DFT (r2SCAN) gives Nb2NiIr (P4/mmm) an interband ε2 at 0.5 eV of 62, an interband ε2 at 0.75 eV of 41, an interband ε2 at 1 eV of 34, an interband ε2 at 1.25 eV of 33, an interband ε2 at 1.5 eV of 35 and an interband ε2 at 2 eV of 36.

DFT (r2SCAN) predicts that K3Mo2O6F3 (P63/mmc) has an average atomic basin volume of potassium from Bader analysis of 19.7 Å3, an average atomic basin volume of molybdenum from Bader analysis of 9.3 Å3, an average atomic basin volume of oxygen from Bader analysis of 16.4 Å3 and an average atomic basin volume of fluorine from Bader analysis of 15.4 Å3.

DFT (r2SCAN) predicts that ScAg3Au12 (P4/mmm) has an average interband dielectric loss factor ε″ over the 800–2500 nm band of 43.

DFT (r2SCAN) predicts that Ca4RhAu (P4/mmm) has a density of states at the Fermi energy including spin-orbit interaction of 0.35 per eV per atom.

DFT (r2SCAN) predicts that Cs2CaNb2O7 (I4/mmm) has a me* (DOS) of 1.1 m₀, an electron effective density of states (Nc) at room temperature of 2.9e+19 cm⁻³, an energy separation between the two lowest conduction bands of 0.09 eV, a valence-band hole effective mass of 3.2 m₀, an effective hole mass for density of states calculations of 8.4 m₀ and a NV (300 K) of 6.1e+20 cm⁻³.

DFT (r2SCAN) predicts that La2Pt4AuGe3 (P-4m2) has a number of electrons in occupied 5d states per La atom of 2.0, a centroid of the occupied La 5d PDOS (EF = 0) of -2.91 eV, a number of electrons in occupied 4f states per La atom of 0.2, a centroid of the occupied La 4f PDOS (EF = 0) of -2.19 eV, a number of electrons in occupied 5d states per Pt atom of 9.0 and a centroid of the occupied Pt 5d PDOS (EF = 0) of -3.64 eV.

r2SCAN+rVV10 gives La2YSnN (P4/mmm) an Y–N nearest-neighbor distance of 2.41 angstrom, a La–N nearest-neighbor distance of 2.55 angstrom and a La–Sn nearest-neighbor distance of 3.50 angstrom.

DFT (r2SCAN) predicts that Mg2CoH4 (Cmcm) has a Co–H nearest-neighbor distance of 1.57 angstrom and a Mg–H nearest-neighbor distance of 2.01 angstrom.

DFT (r2SCAN) predicts that Y4N2Se2S (C2/m) has a modulus of rigidity (G) of 43.5 GPa, an elastic modulus of 110 GPa, a Poisson's ratio (μ) of 0.26, a mass density of 4.75 g cm⁻³, a modulus of hydrostatic compression of 74.8 GPa and an A^U of 0.70.

r2SCAN+rVV10 predicts that C24H32N4O6 (P-1) has a V/N of 8.2 Å3/atom.

DFT (r2SCAN) gives La2HfIn9 (P4/mmm) a volume-normalized absorption cross section of a small nanosphere in water (400–700 nm) of 15 μm²/μm³ and a volume-normalized absorption cross section of a small nanosphere in water (700–1350 nm) of 3.8 μm²/μm³.

DFT (r2SCAN) predicts that HfZr3Ge2 (Fmm2) has a modulus of rigidity (G) of 93.5 GPa, an elastic modulus of 226 GPa, a Poisson's ratio (μ) of 0.21, a mass density of 8.34 g cm⁻³, a modulus of hydrostatic compression of 130 GPa and an A^U of 0.11.